{"formula": "Rb3VNF5", "sg": "I4/m", "case": "transition: Néel", "xc": "PBE+U linear response", "Curie-Weiss temperature by linear response [K]": -842}
{"formula": "monoclinic Mn3Fe2Se6", "sg": "#5", "case": "transition: Néel", "xc": "r2SCAN linear response", "Curie-Weiss temperature by linear response [K]": -1109}
{"formula": "tetragonal NbFe4Al8", "sg": "#139", "case": "transition: Curie", "xc": "PBE linear response", "Curie-Weiss temperature by linear response [K]": 674, "magnon bandwidth by linear response [meV]": 600}
{"formula": "orthorhombic TlFeS2", "sg": "#46", "case": "transition: Néel", "xc": "r2SCAN linear response", "Curie-Weiss temperature by linear response [K]": -1553, "magnon bandwidth by linear response [meV]": 204, "magnon speed by linear response [km/s]": 72.3}